Computed values

- rhombohedral Ta₅W₂ [R3̄m]: r²SCAN density of states within about 0.4 eV of the Fermi energy 0.890 states/eV per atom
- triclinic SrMg₁₁Pt [P1̄], neutral Pt antisite on the Mg site (next to 8 Mg and 2 Pt), pure-element reservoirs, 26-atom supercell: TM (remark: doubtful: it includes the strain energy of another functional's geometry) formation energy -1.23 eV
- rhombohedral SrMgAuAg [R3m]: PBEsol lowest optical-branch frequency at the BZ center (negative for an imaginary mode) 79.69 cm⁻¹
- RhCu2 [P-3m1]: PBEsol density of states within about 0.2 eV of the Fermi energy 0.796 states/eV per atom, mean Fermi velocity ⟨vF⟩ 3.923 10⁵ m/s
- TiPdCuIn [F-43m], (110) surface, 6.7 Å film: r²SCAN density of states within about 0.2 eV of the Fermi energy 0.895 states/eV per atom
- L10 NbIr, Cd dopant on a Nb site, 1 of 16 replaced: optPBE-vdW energy of substitution 1.62 eV
- monoclinic In₃AlAs₄ [Pm], Cd dopant on an Al site (site 1 of 2), 1 of 4 replaced: HSE06 (remark: doubtful) computed largest eigenvalue gap in the neighborhood of the Fermi level 0.621 eV, total magnetization of the cell 0.250 Bohr magnetons, maximum site-projected spin moment 0.050 Bohr magnetons
- cubic V₆CoPd [Pm3̄]: PBEsol density of states within about 0.4 eV of the Fermi energy 1.237 states/eV per atom
- triclinic Ba₂Sr₂Ca₃ [P1̄]: HSE06 (remark: doubtful: it includes the strain energy of another functional's geometry) heat of formation 0.04 eV per atom
- cubic perovskite ScRh₃B, neutral Rh self-interstitial, pure-element reservoirs, 35-atom supercell: PET-OMat-S (machine-learned potential) formation energy 3.45 eV
- orthorhombic NiSeO₄ [Cmcm], Te dopant on a Se site, 1 of 6 replaced: SCAN+rVV10 (remark: doubtful: it includes the strain energy of another functional's geometry) energy of substitution -0.22 eV
- Ti6CoSe2 [P31m], neutral Ti vacancy (11-fold site), 27-atom cell: PBEsol density of states within about 0.4 eV of the Fermi energy 0.876 states/eV per atom
- tetragonal Sc₅Ru₄Au [P4/mmm], (101) face, d_slab = 9.4 Å: LDA work function φ 3.66 eV
- monoclinic NaLiMg₄In₂Se₈ [Pm]: HSE06 computed bandgap energy 2.06 eV
- cubic Mg₃CdSe₄ [P4̄3m], Sb dopant on a Se site, 1 of 16 replaced: DD-r2SCANH computed E_LUMO − E_HOMO 1.579 eV, total magnetization of the cell 1 Bohr magnetons, maximum site-projected spin moment 0.427 Bohr magnetons
- orthorhombic La₂OS₂ [Cmc2₁], (010) face, d_slab = 22.9 Å: HISS+SOC E_vac − E_CBM 2.37 eV